Calculated properties

silicon disulfide in P21/c, No. 14, In atom occupying a Si lattice site, 25% In doping / r2SCAN+D3(BJ) / lattice constant a 6.096 Å / lattice constant b 7.840 Å / lattice constant c 5.907 Å / mean distance from the doped site to its 4 nearest neighbours 2.488 Å / change in volume per atom 2.878 %
Zr3Hf2ScN6 in C2/m, No. 12, (010)-oriented surface, 9.6 Å thick film / HISS / work function 2.7 eV
Ga3Cr in P42/mnm, No. 136 / M11 / calculated widest gap near the Fermi level 4.665 eV / calculated gap between filled and empty levels 4.665 eV
tin, (110) surface slab, thickness ≈ 8 Å, Ge substituted for the outermost Sn / hybrid DFT (HSE06) / work function 4.0 eV
SnCa2Ba in Cmcm, No. 63, (001)-oriented surface, 4.5 Å thick film / rev-vdW-DF2 / density of states within about 0.2 eV of the Fermi level 1.169 states/eV per atom
lithium oxide in Fm-3m, No. 225, Ge atom occupying an O lattice site, 1 in every 16 substituted / DFT (LDA) / net spin moment of the cell 2 μB / largest spin moment on one atom 0.364 μB
ZrHfSe2H4 in Pm, No. 6 / WC / volume 12 Å³ per atom
In2Te3 in Cm, Sb substituting for Te (3-fold site), 1 in 21 / hybrid DFT (HSE06) / calculated widest gap near the Fermi level 0.945 eV / calculated gap between filled and empty levels 0.000 eV; vs measured: undoped In2Te3 (α, F-43m): band gap 1.1 eV (298 K)
W3GeSi5 in Fmm2, neutral Ge-on-Si antisite (next to 5 Si and 5 W), 27-atom cell / DFT (r2SCAN) / density of states within about 0.4 eV of the Fermi level 0.118 states/eV per atom
InGaPSb in Pmm2, (100) surface, 10.5 Å film / hybrid DFT (HSE06) / calculated smallest direct gap 1.150 eV
Cu3Ag2 in I4/mmm, No. 139 / DFT (PBEsol) / volume 13 Å³ per atom
FeLiSi2O6 pyroxene in C2/c, No. 15, (001)-oriented surface, 9.9 Å thick film / DFT (r2SCAN) (remark: not the ground state) / surface energy 1.4 J/m²
CuYSi in P4/nmm, No. 129 / hybrid DFT (HSE06) / density of states within about 0.4 eV of the Fermi level 0.249 states/eV per atom
ZnMgCo4Sc2 in Amm2, No. 38 / hybrid DFT (HSE06) / density of states within about 0.4 eV of the Fermi level 0.408 states/eV per atom
Zr3O, (11-20) film, about 11 Å thick, with Hf for the outermost Zr / rev-vdW-DF2 / work function 3.6 eV
GaRh2BaAs in I4mm, No. 107, Al atom occupying a Ga lattice site, 1 in every 5 substituted / DFT (PBEsol) / substitution energy 0.0 eV
In2AgBa2 in C2/m, No. 12, Cd atom occupying an In lattice site (3-fold site), 1 in every 12 substituted / DFT (r2SCAN) / substitution energy 0.5 eV
ZnZr4Sb in P4/mcc, No. 124, (101)-oriented surface, 6.5 Å thick film / SG4 (remark: doubtful: it includes the strain energy of another functional's geometry) / surface energy 1.7 J/m²
Bi2SnY4 in I-42d, No. 122, Pb atom occupying a Sn lattice site, 1 in every 4 substituted / DFT (r2SCAN) / density of states within about 0.4 eV of the Fermi level 0.867 states/eV per atom
NiCo2Rh in P4mm, No. 99 / DFT (r2SCAN) / lattice constant a 2.573 Å / lattice constant c 7.028 Å / density 9.972 g/cm³ / mean distance to the nearest neighbour 2.489 Å / shortest distance between two atoms 2.458 Å
Ga3Ti2 in P4/m, No. 83, (110)-oriented surface, 17.6 Å thick film / DFT (r2SCAN) / work function 3.7 eV
InZn2AgTe4 in I-42m, No. 121, Au atom occupying a Zn lattice site, 1 in every 8 substituted / DFT (r2SCAN) / lattice constant a 6.314 Å / lattice constant c 12.57 Å / mean distance from the doped site to its 4 nearest neighbours 2.727 Å / change in volume per atom 0.158 %
Sc5Te8 in C2/m, No. 12, Se atom occupying a Te lattice site (site 2 of 3), 1 in every 16 substituted / WC (remark: doubtful: it includes the strain energy of another functional's geometry) / substitution energy -0.8 eV
Ca2SrTe3 in P-3m1, No. 164, Se atom occupying a Te lattice site (next to 3 Ca and 3 Sr), 1 in every 12 substituted / DFT (r2SCAN) / lattice constant a 4.564 Å / lattice constant c 11.18 Å / mean distance from the doped site to its 6 nearest neighbours 3.156 Å / change in volume per atom -1.573 %